With r2SCAN+rVV10, we obtain for initially clean Ru(0001) after adsorption of 5.3 Br atoms per nm² (0.76 nm² supercell) a nbb,broken per simulation cell of 0.0.
With r2SCAN+rVV10, we obtain for reconstructed bare β-Ga2O3(010) after substitution of Br for O (2.9 O sites per nm², 2 Br per site) (1.37 nm² supercell) (remark: a rebuilt layer, which a real surface needn't reach) a nbb,broken per simulation cell of 2.